First-principles data

[r2SCAN meta-GGA] Al₈NiGe (space group P4/mmm, #123): volume per atom = 15.3 Å^3/atom
[r2SCAN meta-GGA] In₅Ni₃Zn₂Li₅O₁₅ (space group Cmcm, #63): maximum magnetic moment on an individual atom = 1.59 μB, magnetization = 0.00 T, energy of the lowest non-ferromagnetic order relative to the ferromagnetic state = -123 meV per magnetic atom
[r2SCAN meta-GGA] Ga₂FeN₃ (space group I4̄m2, #119): incompressibility = 189 GPa
[r2SCAN+rVV10] Al₂Ga₃InMg₄Li₂Te₁₀ (space group P2, #3): incompressibility = 37 GPa
[r2SCAN meta-GGA] GaNaTe₂ (space group I4/mcm, #140): electronic part of the relative permittivity at the r²SCAN level = 8.35
[r2SCAN, from the Fermi surface] ZnSr₂SbO₆ (space group Fm3̄m, #225): mean plasma energy ħω_p = 2.46 eV
[HSE06 hybrid DFT] K2Ba2Bi2WTeO12 (space group P2/m): calculated smallest direct gap = 2.07 eV
[Boltzmann equation in PET-MAD, on a structure that the potential relaxed and DFT didn't] Na3VOS3 (space group Cmc21), temperature: 300: average lattice thermal conductivity at 300 K from the Boltzmann transport equation with a machine-learned potential = 1.12 W m-1 K-1, maximum directional lattice thermal conductivity κ_lat at T = 300 K (BTE with MLIP force constants) = 1.41 W m-1 K-1, lattice thermal conductivity along the least conductive direction at 300 K (BTE, machine-learned potential) = 0.89 W m-1 K-1, κ_L,max/κ_L,min at 300 K (MLIP, BTE) = 1.57, direction-averaged LTC in the isotopically pure limit at 300 K (MLP-based phonon BTE) = 1.15 W m-1 K-1, phonon ⟨Γ/ω⟩ at 300 K (MLIP, BTE) = 6.96 %
[HSE06 hybrid DFT] γ-MgH2 (space group Pbcn): net spin moment = 0.00 μB/atom
[r2SCAN+rVV10] BeAlB (space group F-43m): formation energy = -0.09 eV atom⁻¹
[r2SCAN meta-GGA] TaTiLaSrO₄N₂ (space group P1, #1): volumetric mass density = 7.14 g/cm^3, energy above the convex hull of competing phases = 29 meV per atom, E_coh = 6.75 eV atom⁻¹
[vdW-DF3-opt2] ZrSr₂N₂ (space group R3̄m, #166): volumetric mass density = 5.08 g/cm^3, energy above the convex hull of competing phases = 85 meV per atom, density of states at the Fermi level = 0.36 per eV per atom